## L12 VRh₃, (111) biaxial strain, ε_∥ = +2.4%, ε_⊥ = 0
TPSS results
DOS near E_F (about ±0.2 eV): 0.637 states/eV per atom
mean Fermi velocity ⟨v_F⟩: 4.576 10⁵ m/s
ΔE vs. the undeformed cell: 30.30 meV per atom
direction-averaged in-plane stress σ_ip (positive for tension): 14.38 GPa

## monoclinic ordered InSn₀.₅Ge₀.₅S₂ [P2/m, no. 10]
HSE results
DOS near E_F (about ±0.2 eV): 0.332 states/eV per atom

## hexagonal PtAg₅ [P-62m, no. 189]
BEEF-vdW results
DOS near E_F (about ±0.2 eV): 0.312 states/eV per atom

## orthorhombic Ge₂C₃ [Imm2, no. 44]
rev-vdW-DF2 results
DOS near E_F (about ±0.2 eV): 0.161 states/eV per atom

## MoSn2S4Se2 [P-3m1]
MS1 results
DOS near E_F (about ±0.2 eV): 0.254 states/eV per atom

## Ti3PtO [Pm-3m]
r²SCAN results
DOS near E_F (about ±0.2 eV): 0.663 states/eV per atom
electron spin polarization in an energy window around E_F: 48.60 %
maximum local spin moment: 0.338 Bohr magnetons

## cubic ordered Zr₀.₅Ti₀.₅Ir₃ [Fm-3m, no. 225]
HSE results
DOS near E_F (about ±0.2 eV): 0.495 states/eV per atom

## 1T-HfTe₂ [P-3m1, no. 164]
r2SCAN+D3(BJ) results
DOS near E_F (about ±0.2 eV): 0.161 states/eV per atom
mean Fermi velocity ⟨v_F⟩: 3.653 10⁵ m/s

## cubic IrSn₂ [Fm-3m, no. 225], (110) plane strained biaxially by -1.5%
HSE results
DOS near E_F (about ±0.2 eV): 0.335 states/eV per atom
mean Fermi velocity ⟨v_F⟩: 9.018 10⁵ m/s

## tetragonal Fe₄Ni₅ [I4/m, no. 87], 5 GPa
r²SCAN results
DOS near E_F (about ±0.2 eV): 0.809 states/eV per atom
electron spin polarization in an energy window around E_F: -63.36 %
maximum local spin moment: 2.897 Bohr magnetons

## 1T-PdSe₂ [P-3m1, no. 164]
GGA-PBEsol results
DOS near E_F (about ±0.2 eV): 0.418 states/eV per atom
mean Fermi velocity ⟨v_F⟩: 5.872 10⁵ m/s

## CrB-type NiB
r²SCAN results
DOS near E_F (about ±0.2 eV): 0.269 states/eV per atom
mean Fermi velocity ⟨v_F⟩: 4.813 10⁵ m/s

## epsilon-Ti₂N [P4₂/mnm, no. 136], shear strain of +4.5% between the [110] and [001] directions
HSE results
DOS near E_F (about ±0.2 eV): 0.356 states/eV per atom
ΔE vs. the undeformed cell: 12.89 meV per atom
shear component of the stress tensor: 7.552 GPa

## Ba2Pd2Ag [C2/c]
GGA-PBEsol results
DOS near E_F (about ±0.2 eV): 0.445 states/eV per atom
Voigt–Reuss–Hill shear modulus: 18.41 GPa
Hill Young's modulus E_H: 49.33 GPa
isotropic Poisson ratio (VRH): 0.339
longitudinal sound speed in the polycrystalline material: 3.127 km s⁻¹
transverse sound velocity v_t of the polycrystalline aggregate: 1.542 km s⁻¹

## tetragonal CsRb₂RhO₄ [I-4m2, no. 119], [001] axis strained uniaxially by -3%
WC results
DOS near E_F (about ±0.2 eV): 0.554 states/eV per atom
electron spin polarization in an energy window around E_F: 99.23 %
maximum local spin moment: 0.893 Bohr magnetons

## AlB2-type PuB₂ [P6/mmm, no. 191], [0001] axis strained uniaxially by +2%
HSE results
remark: not the ground state
DOS near E_F (about ±0.2 eV): 0.471 states/eV per atom
electron spin polarization in an energy window around E_F: 19.66 %
maximum local spin moment: 4.372 Bohr magnetons

## hexagonal Sc₃Co₂Ag₃ [P-62m, no. 189]
MS-PBEl results
DOS near E_F (about ±0.2 eV): 0.643 states/eV per atom

## rhombohedral TiNb₃CN₃ [R3m, no. 160], (10-10) biaxial strain, ε_∥ = -4.5%, ε_⊥ = 0
rev-vdW-DF2 results
DOS near E_F (about ±0.2 eV): 0.355 states/eV per atom

## cubic perovskite BaNbO₃, (110) plane strained biaxially by +1%
GGA-PBEsol results
DOS near E_F (about ±0.2 eV): 0.247 states/eV per atom
ΔE vs. the undeformed cell: 2.385 meV per atom
direction-averaged in-plane stress σ_ip (positive for tension): 3.096 GPa

## trigonal Sc₂MnRh₃ [P-3m1, no. 164]
DFT-LDA results
DOS near E_F (about ±0.2 eV): 0.316 states/eV per atom
electron spin polarization in an energy window around E_F: 21.60 %
maximum local spin moment: 3.586 Bohr magnetons

## cubic VCu₃ [Pm-3m, no. 221]
MVS results
DOS near E_F (about ±0.2 eV): 0.539 states/eV per atom
mean Fermi velocity ⟨v_F⟩: 4.130 10⁵ m/s
electron spin polarization in an energy window around E_F: -10.65 %
maximum local spin moment: 2.211 Bohr magnetons

## hexagonal Nb₃Ir₃Ge₂Si [P-62m, no. 189]
GGA-PBEsol results
DOS near E_F (about ±0.2 eV): 0.920 states/eV per atom

## hexagonal Fe₆BSi₂ [P-62m, no. 189], (0001) plane strained biaxially by +1.5%
r²SCAN results
DOS near E_F (about ±0.2 eV): 0.410 states/eV per atom
electron spin polarization in an energy window around E_F: -49.53 %
maximum local spin moment: 2.490 Bohr magnetons
ΔE vs. the undeformed cell: 5.068 meV per atom
direction-averaged in-plane stress σ_ip (positive for tension): 4.836 GPa

## tetragonal Ti₄CrS₄ [I4/m, no. 87], keeping the V₄CrS₄ lattice
optPBE-vdW results
DOS near E_F (about ±0.2 eV): 0.423 states/eV per atom

## monoclinic ordered PbZn₀.₅Hg₀.₅Te₂ [P2/m, no. 10], 6 GPa
HSE results
DOS near E_F (about ±0.2 eV): 0.166 states/eV per atom

## Fr2AgBr6 [Fm-3m]
HSE results
DOS near E_F (about ±0.2 eV): 0.347 states/eV per atom

## cubic NiFe [Pm-3m, no. 221]
MS-B86bl results
DOS near E_F (about ±0.2 eV): 1.178 states/eV per atom
mean Fermi velocity ⟨v_F⟩: 3.333 10⁵ m/s
electron spin polarization in an energy window around E_F: -73.98 %
maximum local spin moment: 2.952 Bohr magnetons
experiment: Fe0.5Ni0.5 (alloy, Fm-3m): ordered moment 2.6 μB (for Fe, neutron diffraction and magnetometry)

## 1T-NbS2 [P-3m1]
HSE06+D3(BJ) results
DOS near E_F (about ±0.2 eV): 0.422 states/eV per atom
mean Fermi velocity ⟨v_F⟩: 6.098 10⁵ m/s
Voigt–Reuss–Hill shear modulus: 50.36 GPa
Hill Young's modulus E_H: 118.3 GPa
relative total energy (P63/mmc phase taken as zero): 32.27 meV per atom
isotropic Poisson ratio (VRH): 0.175

## hexagonal AlB₂ [P6/mmm, no. 191], [1-100] axis strained uniaxially by +2%
GGA-PBEsol results
DOS near E_F (about ±0.2 eV): 0.124 states/eV per atom
ΔE vs. the undeformed cell: 5.815 meV per atom
σ_uniaxial (tensile > 0): 10.61 GPa

## monoclinic Ni₃In₂Te₂ [C2/m, no. 12], (100) biaxial strain, ε_∥ = +1.5%, ε_⊥ = 0
r²SCAN results
DOS near E_F (about ±0.2 eV): 0.473 states/eV per atom
ΔE vs. the undeformed cell: 4.590 meV per atom
direction-averaged in-plane stress σ_ip (positive for tension): 2.583 GPa

## tetragonal Ti₃MoRu₃Co [P4mm, no. 99], (100) biaxial strain, ε_∥ = +3%, ε_⊥ = 0
HSEsol results
DOS near E_F (about ±0.2 eV): 0.282 states/eV per atom
electron spin polarization in an energy window around E_F: 10.64 %
maximum local spin moment: 2.017 Bohr magnetons

## monoclinic ZrTaSnS₆ [Cm, no. 8]
r²SCAN results
DOS near E_F (about ±0.2 eV): 0.243 states/eV per atom